Calculated properties

Q: What does r2SCAN+rVV10 give for CoPtNi6Si8 in Pm (-3% biaxial strain in the (001) plane, other dimensions held)?
A: The DOS near E$_{F}$ (about ±0.4 eV) is 0.248 states/eV per atom.

Q: What does GAM give for Pt$_{5}$Se$_{9}$Te in Cm, monoclinic (-1.2% uniaxial strain along [001])?
A: The DOS near E$_{F}$ (about ±0.4 eV) is 0.293 states/eV per atom.

Q: What does TM give for Ag8InSn2 in C2/m?
A: The DOS near E$_{F}$ (about ±0.4 eV) is 0.294 states/eV per atom.

Q: What does mBEEF give for CaOsFeO$_{6}$ in P$\bar{3}$1m, trigonal (on the lattice of BaOsFeO6)?
A: The DOS near E$_{F}$ (about ±0.4 eV) is 0.419 states/eV per atom, the near-E$_{F}$ spin polarization is -38.66 % and the maximum local spin moment is 2.107 μB.

Q: What does r²SCAN give for ZrMn$_{2}$Zn$_{3}$ in P4/mmm, tetragonal (-3% biaxial strain in the (001) plane)?
A: The DOS near E$_{F}$ (about ±0.4 eV) is 0.489 states/eV per atom, the maximum local spin moment is 3.871 μB, the total energy per atom referenced to zero strain is 7.518 meV atom⁻¹ and the average of the two in-plane principal stresses (tension taken as positive) is -2.340 GPa.

Q: What does PBEsol give for VRu2Ga in P42/mmc (remark: doubtful)?
A: The DOS near E$_{F}$ (about ±0.4 eV) is 0.481 states/eV per atom.

Task: estimate the r²SCAN result for L12 CrPd$_{3}$.
Answer: DOS near E$_{F}$ (about ±0.4 eV) 1.095 states/eV per atom and maximum local spin moment 3.572 μB

Task: estimate the r²SCAN result for Cu$_{3}$AsTe$_{4}$ in Pmn2$_{1}$, orthorhombic (-0.75% biaxial strain in the (001) plane).
Answer: DOS near E$_{F}$ (about ±0.4 eV) 0.393 states/eV per atom, total energy per atom referenced to zero strain 1.214 meV atom⁻¹ and average of the two in-plane principal stresses (tension taken as positive) -0.846 GPa

Q: What does PBEsol give for Sr6TaO8 in Fm-3m?
A: The DOS near E$_{F}$ (about ±0.4 eV) is 0.310 states/eV per atom.

Q: What does r²SCAN give for Ca$_{2}$SiTe$_{4}$ in Imma, orthorhombic (Imma order with 46% unlike pairs)?
A: The DOS near E$_{F}$ (about ±0.4 eV) is 0.371 states/eV per atom.

Q: What does HSE12s give for ScU$_{3}$Cu$_{8}$Si$_{8}$ in I4mm, tetragonal?
A: The DOS near E$_{F}$ (about ±0.4 eV) is 0.233 states/eV per atom, the near-E$_{F}$ spin polarization is 3.11 % and the maximum local spin moment is 1.985 μB.

Task: estimate the HSE06+D3(BJ) result for SnPt$_{3}$Te$_{8}$ in P$\bar{3}$m1, trigonal (-1% biaxial strain in the (0001) plane).
Answer: DOS near E$_{F}$ (about ±0.4 eV) 0.275 states/eV per atom

Q: What does PBEsol give for Pt$_{2}$Ni$_{9}$Ge in I4/mmm, tetragonal (I4/mmm order with 67% unlike pairs)?
A: The DOS near E$_{F}$ (about ±0.4 eV) is 1.421 states/eV per atom, the near-E$_{F}$ spin polarization is -31.32 %, the G$_{Hill}$ is 91.38 GPa, the Hill-averaged Young's modulus is 242.2 GPa, the highest phonon frequency at q = 0 for the cell used in the calculation is 294.0 cm^-1 and the maximum local spin moment is 0.487 μB.

Q: What does r²SCAN give for RuZr5N5 in C2/m (+3% uniaxial strain along [100])?
A: The DOS near E$_{F}$ (about ±0.4 eV) is 0.505 states/eV per atom and the stress along the uniaxial loading direction (positive for tension) is 5.629 GPa.

Task: estimate the PBEsol result for Fe$_{2}$PtNi$_{9}$ in Cmmm, orthorhombic (-1.5% uniaxial strain along [001]).
Answer: DOS near E$_{F}$ (about ±0.4 eV) 1.094 states/eV per atom, near-E$_{F}$ spin polarization -49.43 %, maximum local spin moment 2.811 μB, total energy per atom referenced to zero strain 1.198 meV atom⁻¹ and stress along the uniaxial loading direction (positive for tension) -2.360 GPa

Task: estimate the optB88-vdW result for Ti$_{3}$VN$_{2}$ in Imma, orthorhombic.
Answer: DOS near E$_{F}$ (about ±0.4 eV) 0.601 states/eV per atom